[HSE06+D3(BJ)] an O vacancy near the interface of amorphous Al2O3 on SnO(001), 1.5 Å into the amorphous Al2O3 from interface 2, at a site bonded to 3 Al (remark: one site in one model; one charge is only metastable; a lower structure may be missing; this method missed its lab check): +2/+1 trap level above the SnO valence band edge = -0.30 eV, distance below the SnO CBM of the Fermi level at which charge states +2 and +1 have equal formation energy = 0.55 eV, E_t − E_v (+2/+1), a-Al₂O₃ = 3.06 eV, trap level (+2/+1) below E_C of a-Al₂O₃ = 2.37 eV, +2/0 trap level above the SnO valence band edge = -0.37 eV, distance below the SnO CBM of the Fermi level at which charge states +2 and 0 have equal formation energy = 0.61 eV